- isolated Sb adatom at the A-type step (square microfacet) of Re(0001): transition-state theory on PBEsol with r²SCAN+rVV10's prefactor (remark: the same calculation in r2SCAN+rVV10 missed its lab check on barriers) Γ_hop per path on the terrace at 25 °C 2.6e+10 s⁻¹, Γ_hop per path on the terrace at 100 °C 5.7e+10 s⁻¹
- single Sb atom adsorbed at the B step edge (triangular microfacet) of Ti(0001): transition-state theory on PBEsol (remark: the same calculation in r2SCAN+rVV10 missed its lab check on barriers; the program warned about an electronic state; only a scale, as the barrier is under 3 kT) Γ_hop per path on the terrace at 100 °C 1.1e+11 s⁻¹, Γ_hop per path on the terrace at 250 °C 2.5e+11 s⁻¹, Γ_hop per path on the terrace at 400 °C 3.9e+11 s⁻¹
- isolated Zn adatom at the A-type step (square microfacet) of Ru(0001): transition-state theory on PBEsol (remark: the same calculation in r2SCAN+rVV10 missed its lab check on barriers; only a scale, as the barrier is under 3 kT) Γ_hop per path on the terrace at 100 °C 9.4e+10 s⁻¹, Γ_hop per path on the terrace at 250 °C 2.2e+11 s⁻¹, Γ_hop per path on the terrace at 400 °C 3.6e+11 s⁻¹
- isolated In adatom at the A-type step (square microfacet) of Pd(111): transition-state theory on RPBE with PBEsol's prefactor (remark: the same calculation in r2SCAN+rVV10 missed its lab check on barriers; the slab's magnetism may be an artefact; only a scale, as the barrier is under 3 kT) Γ_hop per path on the terrace at 25 °C 7.5e+10 s⁻¹, Γ_hop per path on the terrace at 100 °C 1.4e+11 s⁻¹, Γ_hop per path on the terrace at 250 °C 2.7e+11 s⁻¹, Γ_hop per path on the terrace at 400 °C 3.9e+11 s⁻¹
- a single Bi adatom at an A step (with a square microfacet) of Ir(111): transition-state theory on r²SCAN+rVV10 (remark: this method missed its lab check on barriers) Γ_hop per path on the terrace at 25 °C 1.9e+07 s⁻¹, Γ_hop per path on the terrace at 100 °C 1.9e+08 s⁻¹, Γ_hop per path on the terrace at 250 °C 2.5e+09 s⁻¹, Γ_hop per path on the terrace at 400 °C 1e+10 s⁻¹
- a single Mn adatom at an A step (with a square microfacet) of Pt(111): transition-state theory on RPBE with PBEsol's prefactor (remark: the same calculation in r2SCAN+rVV10 missed its lab check on barriers; only a scale, as the barrier is under 3 kT) Γ_hop per path on the terrace at 400 °C 1.9e+11 s⁻¹
- single Ag atom adsorbed at the B step edge (triangular microfacet) of Os(0001): transition-state theory on r²SCAN+rVV10 (remark: this method missed its lab check on barriers) Γ_hop per path on the terrace at 25 °C 3.3e+10 s⁻¹
- lone rhodium adatom at an A step on Rh(111) whose edge has cobalt in every second site: transition-state theory on r²SCAN+rVV10 with PBEsol's prefactor (remark: this method missed its lab check on barriers; the added element's arrangement is assumed) Γ_hop per path on the terrace at 25 °C 1.7e+10 s⁻¹, Γ_hop per path on the terrace at 100 °C 4.5e+10 s⁻¹
- single Al adatom at a close-packed step on the Ag(100) surface: transition-state theory on r²SCAN+rVV10 (remark: this method missed its lab check on barriers) Γ_hop per path on the terrace at 25 °C 150 s⁻¹, Γ_hop per path on the terrace at 100 °C 20000 s⁻¹, Γ_hop per path on the terrace at 250 °C 5.6e+06 s⁻¹, Γ_hop per path on the terrace at 400 °C 1.3e+08 s⁻¹
- a single Ir adatom at a B step (with a triangular microfacet) of Zr(0001): transition-state theory on PBEsol (remark: the same calculation in r2SCAN+rVV10 missed its lab check on barriers) Γ_hop per path on the terrace at 25 °C 850000 s⁻¹, Γ_hop per path on the terrace at 100 °C 1.7e+07 s⁻¹, Γ_hop per path on the terrace at 250 °C 5.4e+08 s⁻¹, Γ_hop per path on the terrace at 400 °C 3.7e+09 s⁻¹
- isolated In adatom at the A-type step (square microfacet) of Al(111): transition-state theory on PBEsol with r²SCAN+rVV10's prefactor (remark: the same calculation in r2SCAN+rVV10 missed its lab check on barriers; only a scale, as the barrier is under 3 kT) Γ_hop per path on the terrace at 25 °C 4.6e+11 s⁻¹, Γ_hop per path on the terrace at 100 °C 5.4e+11 s⁻¹, Γ_hop per path on the terrace at 250 °C 6.4e+11 s⁻¹, Γ_hop per path on the terrace at 400 °C 7e+11 s⁻¹
- isolated Pt adatom at the A-type step (square microfacet) of Hf(0001): transition-state theory on RPBE with PBEsol's prefactor (remark: the same calculation in r2SCAN+rVV10 missed its lab check on barriers; the slab's magnetism may be an artefact) Γ_hop per path on the terrace at 25 °C 210000 s⁻¹, Γ_hop per path on the terrace at 100 °C 5.4e+06 s⁻¹, Γ_hop per path on the terrace at 250 °C 2.2e+08 s⁻¹, Γ_hop per path on the terrace at 400 °C 1.7e+09 s⁻¹
- single W atom adsorbed at the B step edge (triangular microfacet) of Mg(0001): transition-state theory on PBEsol with r²SCAN+rVV10's prefactor (remark: the same calculation in r2SCAN+rVV10 missed its lab check on barriers; the adatom is metastable, as it's lower once it enters or rearranges the surface; functionals disagree on its spin; only a scale, as the barrier is under 3 kT) Γ_hop per path on the terrace at 25 °C 1.3e+11 s⁻¹, Γ_hop per path on the terrace at 100 °C 2e+11 s⁻¹, Γ_hop per path on the terrace at 250 °C 3.3e+11 s⁻¹, Γ_hop per path on the terrace at 400 °C 4.4e+11 s⁻¹